With PBE+D3(BJ), we obtain for GaIn3Te2Se2 [P3m1] (+1% isotropic strain within the (0001) plane) (remark: doubtful: the gap is so narrow that the bands may be crossed or inverted) a calculated direct band gap of 0.077 eV.
With DFT (PBE), we obtain for Pt7Cd [Fm-3m] (remark: doubtful) a near-Fermi-level density of states (DOS, window half-width ≈ 0.2 eV) of 1.107 states/eV per atom.
With DFT (PBEsol), we obtain for Zn3CaO4 [R3m] (-3.6% [11-20] uniaxial strain) an orientationally averaged effective hole mass (harmonic average) of 1.081 m₀, a total energy per atom referenced to zero strain of 4.166 meV per atom and a uniaxial stress (tension positive) of -2.840 GPa.
With PET-OMat-S (machine-learned potential), we obtain for SnZnTi2 [Pmmm] (pressurized to 4.5 GPa) (remark: without LO-TO splitting) an ω_max(Γ) of 266 cm-1.
Calculations on vanadium(II) chloride [C2/m] with DFT-LDA yield an orientationally averaged effective hole mass (harmonic average) of 2.400 m₀ and a maximum site-projected spin moment of 2.870 Bohr magnetons.
With PET-OMat-S (machine-learned potential), we obtain for Ga2Sc2Li [P4/mbm] (-2.4% isotropic strain within the (100) plane) a total energy per atom referenced to zero strain of 6.992 meV per atom and an average in-plane stress (σxx + σyy)/2 (tensile > 0) of -2.359 GPa.
With DFT (PBE), we obtain for Ta2W2MoN5 [C2] a near-Fermi-level density of states (DOS, window half-width ≈ 0.2 eV) of 0.412 states/eV per atom.
Calculations on Zr3Ge3N8 [R3] with PET-MAD-S 1.6 (machine-learned potential) yield a G_Hill of 71.38 GPa, a Hill Young's modulus EH of 179.4 GPa, a stiffness matrix element C11 of 222.1 GPa, a stiffness matrix element C12 of 68.98 GPa, a stiffness matrix element C13 of 61.40 GPa and a stiffness matrix element C33 of 280.7 GPa.
Calculations on BiAgK2 [Cmcm] with DFT (PBE) yield an average electron effective mass of 0.16 m₀.
Calculations on SnGeSe2 [Pmc21] with DFT-LDA yield a volume per atom of 23.7 Å3/atom.
With rev-vdW-DF2, we obtain for stannous fluoride [P41212] (+1% isotropic strain within the (110) plane) (remark: doubtful: it includes the strain energy of another functional's geometry) a total energy per atom referenced to zero strain of 3.620 meV per atom.
With optB86b-vdW, we obtain for Hf2ScNaO6 [I-42m] (pressurized to 4 GPa) an orientationally averaged effective hole mass (harmonic average) of 1.237 m₀.